We ran r2SCAN on HSE06 geometries on an Au(Al) center in wurtzite AlN (charge +1, spin 3/2, about C3v symmetry, nucleus: Au with 4 N at 2.11 to 2.12 Å, part of the defect and with the most spin) (remark: transition-metal guests' couplings missed their lab check; the orbital term is left out, and may be large) and found that its A_iso(¹⁹⁷Au) is -109 MHz and its ¹⁹⁷Au hyperfine anisotropy parameter (A∥ − a_iso)/2 is -0.39 MHz.
We ran DD-PBE0 on HSE06 geometries on an Au(Hf) center in ordered Hf₀.₅Zr₀.₅O₂ (Pc) (polar orthorhombic phase, Hf and Zr in alternate (001) planes, charge 0, spin 1/2, about C1 symmetry, nucleus: Au with 5 O at 2.00 to 2.20 Å, part of the defect, 2.2 Å from the atom with the most spin) (remark: transition-metal guests' couplings missed their lab check; the orbital term is left out, and may be large) and found that its A_iso(¹⁹⁷Au) is 23.6 MHz and its ¹⁹⁷Au hyperfine anisotropy parameter (A∥ − a_iso)/2 is 15.9 MHz.